{"formula": "zinc(II) sulfate (ZnSO₄)", "sg": "No. 216", "case": "at 4.5 GPa", "xc": "GGA-PBE", "remark": "doubtful", "m_h* (harmonic average over directions) [mₑ]": 7.233}
{"formula": "CdInGaSe₄", "sg": "No. 82", "case": "-4.5% biaxial strain in the (110) plane", "xc": "GGA-PBE", "m_h* (harmonic average over directions) [mₑ]": 0.230, "energy relative to the unstrained structure [meV per atom]": 25.39, "⟨σ_∥⟩ (tension positive) [GPa]": -3.265}